| crystal | symmetry | system | functional | remark | ionization energy [eV] | measured |
|---|---|---|---|---|---|---|
| epsilon-InSe | P-6m2 | sheet, 1 layer | optB88-vdW | - | 6.25 | - |
| β-gallium(II) sulfide | P63/mmc, No. 194 | nanosheet, 4 layers thick | PBE+D3(BJ) | - | 5.70 | GaS (P63/mmc): ionisation energy = 6.5 eV |
| Sb2Se2Te | R3m, No. 160 | nanosheet, layer number N = 1 | DFT (LDA) | doubtful | 5.69 | - |
| FeSiO3 | C2/c | (001) surface, 7.5 Å film | DFT-PBE | - | 4.77 | - |
| ZnSn3O4 | I4mm, No. 107 | nanosheet, 3 layers thick | B3LYP | doubtful | 5.77 | - |
| MgTa2O6 | P42/mnm | (001) surface, 13.9 Å film | HSE06@PBE | - | 8.80 | - |
| HfTiO4 | P21 | (100) surface, 9.7 Å film | DFT-PBE | - | 7.30 | - |
| InGaS3 | Cm, No. 8 | (010) surface, 3.8 Å thin film | PBE+D3 | - | 6.20 | - |
| AgCl | - | (001) film, about 11 Å thick, with Cu for the outermost Ag | SCAN | - | 5.38 | - |
| CdI2-type hafnium diselenide | - | nanosheet, 3 layers thick | DFT (LDA) | - | 5.63 | - |
| GST124 | - | nanosheet | MS2 | - | 4.84 | - |
| Al4PAs3 | Cm, No. 8 | (010) surface, 10.0 Å thin film | DFT-PBE | - | 5.40 | - |
| CdHgTe2 | - | (11-20) thin film, ≈7-Å-thick layer, film plane {110} in the underlying cubic frame, outermost Te exchanged for S | DFT-PBEsol | - | 5.64 | - |
| HgZnSSe | P3m1 | (11-20) surface, 8.1 Å film | DFT-HSE06 | - | 6.21 | - |
| zinc metastannate | C2/m, No. 12 | (001) surface, 11.8 Å thin film | PBE+U | - | 7.82 | - |
| Pb3Sn2Se2Te3 | Imm2, No. 44 | (010) surface, 12.5 Å thin film | DFT-PBEsol | - | 4.19 | - |
| SiGe | I-4m2 | (100) surface, 3.9 Å film, hydrogen-capped | PW91 | - | 4.96 | - |
| antimony telluride | R-3m, No. 166 | nanosheet, 3 layers thick | PBE+D3(BJ) | - | 4.56 | - |
| Ge2STe | Cm, No. 8 | (010) surface, 4.0 Å thin film | MS2 | - | 5.19 | - |
| Th2SeS5 | Pm, No. 6 | nanosheet, 2 layers thick | HSEsol | doubtful | 6.75 | - |
| wurtzite AlP | P63mc | (11-20) surface, 9.7 Å film | DFT-PBEsol | - | 5.80 | - |
| orthorhombic magnesium silicon nitride | Pna21, No. 33 | (010) surface, 12.9 Å thin film | DFT-r2SCAN | - | 5.65 | - |
| SnCO4 | I-4, No. 82 | (100) surface, 7.3 Å thin film | HSE06@PBE | - | 9.40 | - |
| Mg2CdHgTe4 | Cm | (010) surface, 11.7 Å film | DFT-PBE | - | 5.44 | - |